trigonal AgH₂P in P3₁21
functional: DFT (r2SCAN)
V/N: 16.5 Å³/atom

tetragonal Ca₃Fe₂O₁₂Te₂ in I4₁/acd
functional: DFT (r2SCAN)
ΔHf: -2.02 eV atom⁻¹

B2 BePd(100) surface
functional: DFT (r2SCAN)
surface energy γ: 1.86 J/m^2

Nb3Mo2Ge3C in P63/mcm
functional: DFT (r2SCAN)
V/N: 14.7 Å³/atom

orthorhombic Al₂FeReTa₂ in Cmcm
functional: DFT (r2SCAN)
ΔHf: -0.32 eV atom⁻¹

GdMgBO4 in P21/c
functional: DFT (r2SCAN)
ΔHf: -3.12 eV atom⁻¹

tetragonal GaSe₂Sn₃Te₂Zr₄ in P4̄2m
functional: DFT (r2SCAN)
net magnetization: 0.00 μB/atom

monoclinic GeIr₄Sb₃ in P2₁/m
functional: DFT (r2SCAN)
remark: with spin-orbit coupling
energy relative to competing phases: 103 meV atom⁻¹

orthorhombic Al₅Ru₄Ti in Cmmm
functional: DFT (r2SCAN)
mass density: 7.08 g/cm³
energy relative to competing phases: -19 meV atom⁻¹
atomization energy per atom: 5.60 eV atom⁻¹
N(EF): 0.26 per eV per atom

orthorhombic Al₂O₈SbTa in Imm2
functional: r²SCAN+rVV10
mass density: 6.57 g/cm³
energy relative to competing phases: 23 meV atom⁻¹
atomization energy per atom: 6.25 eV atom⁻¹

monoclinic Ag₇Bi₈CsF₃₂ in Cm
functional: r²SCAN0
mass density: 6.97 g/cm³
energy relative to competing phases: 29 meV atom⁻¹

tetragonal Al₃As₆RbSn₂ in I4̄m2
functional: r²SCAN+rVV10
mass density: 4.49 g/cm³
energy relative to competing phases: 80 meV atom⁻¹
atomization energy per atom: 3.51 eV atom⁻¹

tetragonal AlSc₁₂Se₁₆ in P4̄m2
functional: DFT (r2SCAN)
ΔHf: -1.84 eV atom⁻¹

Nb6As5S4 in P-62m, (0001) surface
functional: DFT (r2SCAN)
surface energy γ: 0.34 J/m^2

monoclinic GaMo₃Si₅ in C2
functional: DFT (r2SCAN)
ΔHf: -0.40 eV atom⁻¹

KSc8Ta8C12Br8 in P-3m1
functional: DFT (r2SCAN)
shear modulus: 39 GPa
Young modulus: 98 GPa